Calculated properties

Task: estimate the LAK on r2SCAN geometries result for α-Ga2O3 (R-3c) doped with Mo on 1.56% of the Ga sites (6.5×10²⁰ cm⁻³) (periodic neutral impurities, r2SCAN lattice of the undoped host, spin-orbit coupling neglected) (remark: not checked against measurements).
Answer: CB velocity ratio (doped/undoped, corrected for zone folding, at the EF expected for 1 e⁻ per dopant) 0.99, conduction-band spectral weight after unfolding, at the energy one electron per impurity atom would reach 99 %, projection of the conduction band onto Mo atoms at the Fermi energy for one electron per dopant atom 0.3 % and percentage contribution of the replaced atom to the undoped conduction band, at the level it would fill to if each dopant gave one electron 0.9 %

Q: What does HSE06 on r2SCAN geometries give for MgZnO2 (Pmc21) with In on 12.5% of the Zn sites (2.6×10²¹ cm⁻³) (ordered alloy, periodic array of neutral dopants, at the undoped r2SCAN lattice, no spin-orbit coupling) (remark: not checked against measurements)?
A: The folding-corrected band slope dE/dk at the Fermi surface relative to the undoped band's is 1.02, the Bloch character of the unfolded band at the Fermi energy is 75 %, the In contribution to the band at the Fermi level is 26 % and the contribution of the replaced host atom to the band at the Fermi surface before doping is 3.9 %.

Q: What does DFT (r2SCAN) give for α-Ga2O3 (R-3c) with Zr on 6.25% of the Ga sites (2.6×10²¹ cm⁻³) (periodic array of neutral dopants, at the undoped r2SCAN lattice, no spin-orbit coupling) (remark: not checked against measurements; the mass is rough, as the band is strongly mixed)?
A: The folding-corrected band slope dE/dk at the Fermi surface relative to the undoped band's is 0.68.

Task: estimate the LAK on r2SCAN geometries result for GaSb (F-43m) with Zn on 6.25% of the Ga sites (1.1×10²¹ cm⁻³) (periodic array of neutral dopants, at the undoped r2SCAN+rVV10 lattice, no spin-orbit coupling) (remark: not checked against measurements).
Answer: folding-corrected band slope dE/dk at the Fermi surface relative to the undoped band's 1, Bloch character of the unfolded band at the Fermi energy 92 %, Zn contribution to the band at the Fermi level 2.9 % and contribution of the replaced host atom to the band at the Fermi surface before doping 1.5 %

Task: estimate the HSE06 on r2SCAN geometries result for cubic SrTiO3 (Pm-3m) with Nb at 6.25% of the Ti positions and a dopant density of 1.0 × 10²¹ /cm³ (periodic neutral impurities, r2SCAN lattice of the undoped host, spin-orbit coupling neglected) (remark: not checked against measurements; forms that distort the whole host were lower).
Answer: folding-corrected band slope dE/dk at the Fermi surface relative to the undoped band's 1.05, Bloch character of the unfolded band at the Fermi energy 96 %, Nb contribution to the band at the Fermi level 5.7 % and contribution of the replaced host atom to the band at the Fermi surface before doping 6.1 %

Task: estimate the HSE06 on r2SCAN geometries result for Zr-doped GaN (P63mc, 2.78% of Ga sites substituted, 1.2×10²¹ cm⁻³) (periodic neutral impurities, r2SCAN lattice of the undoped host, spin-orbit coupling neglected) (remark: not checked against measurements).
Answer: folding-corrected band slope dE/dk at the Fermi surface relative to the undoped band's 0.99, Bloch character of the unfolded band at the Fermi energy 95 %, Zr contribution to the band at the Fermi level 2.0 % and contribution of the replaced host atom to the band at the Fermi surface before doping 1.0 %

Task: estimate the HSE06 on r2SCAN geometries result for cubic In2O3 (space group Ia-3) in which Se replaces 2.08% of the O atoms (9.5×10²⁰ cm⁻³) (periodic neutral impurities, r2SCAN lattice of the undoped host, spin-orbit coupling neglected) (remark: not checked against measurements).
Answer: CB velocity ratio (doped/undoped, corrected for zone folding, at the EF expected for 1 e⁻ per dopant) 1, conduction-band spectral weight after unfolding, at the energy one electron per impurity atom would reach 96 %, projection of the conduction band onto Se atoms at the Fermi energy for one electron per dopant atom 1.5 % and percentage contribution of the replaced atom to the undoped conduction band, at the level it would fill to if each dopant gave one electron 1.0 %

Q: What does LAK on r2SCAN geometries give for AlP (F-43m) with Mg on 1.56% of the Al sites (3.8×10²⁰ cm⁻³) (periodic array of neutral dopants, at the undoped r2SCAN lattice, no spin-orbit coupling) (remark: not checked against measurements)?
A: The folding-corrected band slope dE/dk at the Fermi surface relative to the undoped band's is 0.83, the Bloch character of the unfolded band at the Fermi energy is 73 %, the Mg contribution to the band at the Fermi level is 1.2 % and the contribution of the replaced host atom to the band at the Fermi surface before doping is 0.3 %.

Task: estimate the HSE06 on r2SCAN geometries result for InGaZnO4 (R3m) with Ge on 11.1% of the Zn sites (1.4×10²¹ cm⁻³) (crystal with Ga and Zn in separate layers, periodic array of neutral dopants, at the undoped r2SCAN lattice, site symmetry m, no spin-orbit coupling) (remark: not checked against measurements).
Answer: folding-corrected band slope dE/dk at the Fermi surface relative to the undoped band's 1.09, Bloch character of the unfolded band at the Fermi energy 93 %, Ge contribution to the band at the Fermi level 2.8 % and contribution of the replaced host atom to the band at the Fermi surface before doping 1.2 %

Q: What does TASK on r2SCAN geometries give for InP (F-43m) at a substitutional Pb doping level of 6.1×10²⁰ cm⁻³ (In-site dopant fraction x = 3.12%) (periodically arranged neutral impurities, cell dimensions from r2SCAN+rVV10 for the undoped crystal, no spin-orbit interaction) (remark: not checked against measurements)?
A: The CB velocity ratio (doped/undoped, corrected for zone folding, at the EF expected for 1 e⁻ per dopant) is 0.97, the conduction-band spectral weight after unfolding, at the energy one electron per impurity atom would reach is 88 %, the projection of the conduction band onto Pb atoms at the Fermi energy for one electron per dopant atom is 0.7 % and the percentage contribution of the replaced atom to the undoped conduction band, at the level it would fill to if each dopant gave one electron is 1.7 %.

Q: What does HSE06 on r2SCAN geometries give for 4H-SiC:Tl (P63mc, 1.56% of C sites, [Tl] = 7.6×10²⁰ cm⁻³) (neutral dopants periodically arranged on hexagonal sites (4 Si neighbors, symmetry 3m), undoped lattice constants from r2SCAN, SOC omitted) (remark: not checked against measurements; another form is close in energy, and other methods may prefer it)?
A: The unfolded valence-band group velocity relative to the undoped host at the one-hole-per-dopant Fermi level is 0.93, the percentage of spectral weight left in the unfolded valence band at the level reached if each dopant contributed one hole is 84 %, the fraction of valence-band states on Tl at the Fermi energy set by one hole per dopant is 0.4 % and the share of the band on the replaced atom before doping, valence band, at the level that one hole per dopant would reach is 1.2 %.

Task: estimate the TASK on r2SCAN geometries result for ZnTe (F-43m) at a substitutional As doping level of 2.8×10²⁰ cm⁻³ (Te-site dopant fraction x = 1.56%) (periodically arranged neutral impurities, cell dimensions from r2SCAN+rVV10 for the undoped crystal, no spin-orbit interaction) (remark: not checked against measurements).
Answer: folding-corrected band slope dE/dk at the Fermi surface relative to the undoped band's 0.95, Bloch character of the unfolded band at the Fermi energy 91 %, As contribution to the band at the Fermi level 4.0 % and contribution of the replaced host atom to the band at the Fermi surface before doping 1.3 %